DFT results

RuSi (Pm-3m, no. 221), bound O–vacancy pair, with the vacancy on the Ru site,, O adjacent to 2 Si and 1 Ru, including the cost of creating the Ru vacancy, relative to gas-phase O2 and pure ruthenium
functional: RPBE on rescaled r2SCAN geometries
remark: not checked against measurements
E_sol (no ZPE): 1.46 eV
zero-point-corrected dissolution energy (zero-point term from r²SCAN): 1.50 eV

amorphous indium zinc oxide with an atomic In:Zn ratio of 1:3, In atom (neighbours O at 2.13, 2.17, 2.18, 2.19 and 2.24 Å; nearest metal Zn at 3.06 Å; 4.44 Å from the defect) at an O vacancy (charge +1; the missing O was bonded to 1 In and 3 Zn; nearest metals In at 1.9 Å, Zn at 2.0 Å, Zn at 2.1 Å, Zn at 2.3 Å and Zn at 3.4 Å)
functional: HSE06 on r2SCAN geometries
remark: a learned potential made the glass; it may ionize in a larger cell; this form is never the stable one in HSE06
local s spin magnetization inside the PAW sphere: 0.003 electrons
p-projected spin density integrated over the atomic PAW sphere: 0.001 electrons
spin-up minus spin-down d occupation in the atom's PAW sphere: 0.000 electrons